interstitial C at the Σ9 (114)[1-10] symmetric tilt grain boundary in bcc Mo, one C atom per 0.21 nm² of boundary, pulled along its normal at 0 K with the lateral lattice held, 36-site bicrystal 4.5 Å across at its narrowest with boundaries 14 Å apart, strain counted from the clean bicrystal's length, tension positive | r2SCAN meta-GGA | normal stress (at 0% strain) -4.5 GPa | normal stress (at 3% strain) 7.9 GPa | normal stress (at 6% strain) 17.9 GPa | normal stress (at 9% strain) 25.5 GPa | normal stress (at 12% strain) 31.3 GPa | normal stress (at 15% strain) 35.3 GPa
Hg substituting for Al at the Σ7 (321)[-111] symmetric tilt grain boundary in fcc Al, areal density of 1 Hg per 0.30 nm² of interface, extension normal to the interface at 0 K, in-plane cell vectors frozen, 52-site bicrystal, minimum width 4.9 Å, interfaces 14 Å apart, strain relative to the Hg-free bicrystal length, tensile stress positive | RPBE | normal stress (at 0% strain) -1.4 GPa | normal stress (at 3% strain) 1.1 GPa | normal stress (at 6% strain) 2.8 GPa
Ni substituting for W at the Σ9 (114)[1-10] symmetric tilt grain boundary in bcc W, areal density of 1 Ni per 0.21 nm² of interface, extension normal to the interface at 0 K, in-plane cell vectors frozen, 34-site bicrystal, minimum width 4.5 Å, interfaces 13 Å apart, strain relative to the Ni-free bicrystal length, tensile stress positive | DFT (PBEsol) (remark: not fully relaxed) | normal stress (at 9.75% strain) 21.2 GPa | normal stress (at 10.5% strain) 21.9 GPa | normal stress (at 12% strain) 20.8 GPa
perfect crystal of fcc Ir, uniaxial extension normal to (113), 0 K, transverse dimensions held constant, no shearing, minimal periodic cell forbids slip, + = tension | RPBE | normal stress (at 0% strain) 0.1 GPa | normal stress (at 3% strain) 15.9 GPa | normal stress (at 6% strain) 27.6 GPa | normal stress (at 9% strain) 35.9 GPa | normal stress (at 12% strain) 41.4 GPa | normal stress (at 15% strain) 44.3 GPa
Σ5 (210)[001] symmetric tilt grain boundary in fcc Cu, laterally clamped tension normal to the boundary at 0 K, bicrystal with 30 sites, least width 3.6 Å, boundary spacing 12 Å, 450 eV energy cutoff, clean bicrystal length as gauge length, tension counted positive | r2SCAN meta-GGA | normal stress (at 16.5% strain) 18.8 GPa | normal stress (at 17.25% strain) 19.2 GPa
the Σ3 (111)[1-10] symmetric tilt grain boundary in CsCl-type IrAl, pulled along its normal at 0 K with the lateral lattice held, 32-site bicrystal 4.2 Å across at its narrowest with boundaries 14 Å apart, 450 eV cutoff, strain counted from the clean bicrystal's length, tension positive | DFT (PBEsol) | normal stress (at 16.5% strain) 29.8 GPa